YbMnIn5 in P4/mmm by WC+SOC → density of states within about 0.2 eV of the Fermi energy 0.886 states/eV per atom, highest spin moment of any atom 3.232 μB
Hf$_2$ReMn$_3$ in R$\bar{3}$m, No. 166 by optB86b-vdW → density of states within about 0.2 eV of the Fermi energy 0.840 states/eV per atom, spin polarisation of the electronic states near the Fermi level 28.30 %, highest spin moment of any atom 1.182 μB
ReSSe in P63mc by r²SCAN+rVV10 → density of states within about 0.2 eV of the Fermi energy 0.735 states/eV per atom
NiPtPdCu in F$\bar{4}$3m, No. 216 by r²SCAN → density of states within about 0.2 eV of the Fermi energy 0.852 states/eV per atom, mean magnitude of the group velocity on the Fermi surface 2.674 10⁵ m/s, spin polarisation of the electronic states near the Fermi level -74.51 %, highest spin moment of any atom 1.039 μB
MoPt3 in Pm-3m, -0.75% biaxial strain in the (001) plane by PBEsol+SOC → density of states within about 0.2 eV of the Fermi energy 1.215 states/eV per atom, highest spin moment of any atom 1.045 μB, maximum absolute local orbital moment 0.031 μB
Ir$_2$CoAl$_4$ in P4/mmm, No. 123, at the lattice parameters of Cu$_2$CoAl$_4$ by PBEsol → density of states within about 0.2 eV of the Fermi energy 0.433 states/eV per atom, spin polarisation of the electronic states near the Fermi level 13.29 %, G$_{VRH}$ 78.27 GPa, Young's modulus (Voigt–Reuss–Hill average) 210.2 GPa, elastic constant C$_{11}$ 351.5 GPa, elastic constant C$_{12}$ 129.0 GPa
AgCO$_3$ in R$\bar{3}$c, No. 167, (0001) biaxial strain, ε$_∥$ = +3%, ε$_⊥$ = 0 by r²SCAN → density of states within about 0.2 eV of the Fermi energy 0.496 states/eV per atom, energy relative to the unstrained structure 11.98 meV atom⁻¹, average in-plane normal stress (+ tensile, − compressive) 5.669 GPa
Fe$_2$Al$_3$ in P$\bar{3}$m1, No. 164 by TASK (remark: not the ground state) → density of states within about 0.2 eV of the Fermi energy 0.319 states/eV per atom, spin polarisation of the electronic states near the Fermi level -40.38 %, highest spin moment of any atom 2.435 μB
HfZr3Sb2P2 in P3m1, -1.5% biaxial strain in the (10-10) plane by HSE12s+SOC → density of states within about 0.2 eV of the Fermi energy 0.192 states/eV per atom
Rh3PtCu4 in P2/m, at 12 GPa by PBEsol → density of states within about 0.2 eV of the Fermi energy 0.829 states/eV per atom
CdMgSTe in I$\bar{4}$m2, No. 119 by HSE06 → density of states within about 0.2 eV of the Fermi energy 0.025 states/eV per atom
LuInSn$_2$ in P4/nmm, No. 129, +3% shear, axes [110] and [001] by r²SCAN+SOC → density of states within about 0.2 eV of the Fermi energy 0.408 states/eV per atom, energy relative to the unstrained structure 1.145 meV atom⁻¹, shear stress component 0.405 GPa
Sb$_2$O$_2$Se in Immm, No. 71, at a pressure of 2 GPa by PBEsol → density of states within about 0.2 eV of the Fermi energy 0.092 states/eV per atom
Ag2CuSbTe4 in I-42m by r²SCAN → density of states within about 0.2 eV of the Fermi energy 0.356 states/eV per atom
ZnRhSi$_2$ in P4/nmm, No. 129 by LDA → density of states within about 0.2 eV of the Fermi energy 0.301 states/eV per atom
RhCuAl$_4$ in C2/m, No. 12 by LDA+SOC → density of states within about 0.2 eV of the Fermi energy 0.306 states/eV per atom
Y$_2$Pb in P4/nmm, No. 129 by SCAN → density of states within about 0.2 eV of the Fermi energy 0.574 states/eV per atom
NiPtBi3 in P21/m, at 4 GPa by HISS+SOC → density of states within about 0.2 eV of the Fermi energy 0.403 states/eV per atom
Hf$_2$PdNi$_3$Al$_2$ in P3m1, No. 156, [11$\bar{2}$0] axis strained uniaxially by -1.5% by PBEsol → density of states within about 0.2 eV of the Fermi energy 0.591 states/eV per atom, energy relative to the unstrained structure 1.982 meV atom⁻¹, stress along the uniaxial loading direction (positive for tension) -2.754 GPa
FePdMn$_2$N in P4/mmm, No. 123 by PBEsol+SOC → density of states within about 0.2 eV of the Fermi energy 1.049 states/eV per atom, highest spin moment of any atom 2.751 μB, maximum absolute local orbital moment 0.049 μB
YScAu2Si2 in P3m1 by mBEEF → density of states within about 0.2 eV of the Fermi energy 0.440 states/eV per atom
W$_3$Pd$_2$ in I4/mmm, No. 139, at the lattice parameters of Nb$_3$Pd$_2$ by HSE06 (remark: doubtful: the k-mesh, or the interpolation on it, may be too coarse) → density of states within about 0.2 eV of the Fermi energy 0.587 states/eV per atom
CoNi$_2$Sn$_3$ in P$\bar{3}$m1, No. 164 by PBEsol → density of states within about 0.2 eV of the Fermi energy 0.498 states/eV per atom, G$_{VRH}$ 20.15 GPa, Young's modulus (Voigt–Reuss–Hill average) 57.54 GPa, elastic constant C$_{11}$ 156.3 GPa, elastic constant C$_{12}$ 120.3 GPa, elastic constant C$_{13}$ 122.0 GPa
C40 titanium disilicide in P6$_2$22, No. 180, (10$\bar{1}$0) biaxial strain, ε = -1% by r²SCAN → density of states within about 0.2 eV of the Fermi energy 0.364 states/eV per atom, energy relative to the unstrained structure 3.658 meV atom⁻¹, average in-plane normal stress (+ tensile, − compressive) -4.255 GPa